DFT results

According to r2SCAN+rVV10, tetragonal (P4mm) PbZr0.5Ti0.5O3(001) sandwiched between short-circuited Ni(001) electrodes (16 cation planes thick, ending in (Zr,Ti)O2 below and PbO above, ordered alloy, fcc Ni strained to fit the film, single domain, polarized toward the top interface, planes counted from the interface that the polarization points away from) (remark: not checked against measurements) has a local density of states at the Fermi energy in cation plane 13 of 0.00054 per eV per cation, a local density of states at the Fermi energy in cation plane 14 of 0.0036 per eV per cation, a local density of states at the Fermi energy in cation plane 15 of 0.016 per eV per cation and a local density of states at the Fermi energy in cation plane 16 of 0.12 per eV per cation.

According to r2SCAN+rVV10, t-PbTiO3(001) (space group P4mm) between Ru-terminated RuAl(001) electrodes in short circuit (16 cation planes thick, ending in TiO2 below and PbO above, CsCl-type RuAl strained to fit the film, abrupt single-domain model, polarized away from the top interface, planes counted from the interface that the polarization points away from) (remark: not checked against measurements; the electrode is strained by up to 8.0%) has a local density of states at the Fermi energy in cation plane 13 of 0.0036 per eV per cation, a local density of states at the Fermi energy in cation plane 14 of 0.38 per eV per cation, a local density of states at the Fermi energy in cation plane 15 of 0.021 per eV per cation and a local density of states at the Fermi energy in cation plane 16 of 0.21 per eV per cation.

According to r2SCAN+rVV10, a shorted capacitor of tetragonal (P4mm) BaTiO3 (001) on SrO-ended SrRuO3(001) and under Au(001) (17 cation planes with TiO2 terminal layers, cubic perovskite SrRuO3 plus fcc Au taking the film's in-plane lattice constant, abrupt single-domain, P down, numbering from the interface with negative polarization bound charge) (remark: not checked against measurements) has a local density of states at the Fermi energy in cation plane 13 of 0.00052 per eV per cation, a local density of states at the Fermi energy in cation plane 14 of 3.6e-05 per eV per cation, a local density of states at the Fermi energy in cation plane 15 of 0.0058 per eV per cation, a local density of states at the Fermi energy in cation plane 16 of 0.0012 per eV per cation and a local density of states at the Fermi energy in cation plane 17 of 0.078 per eV per cation.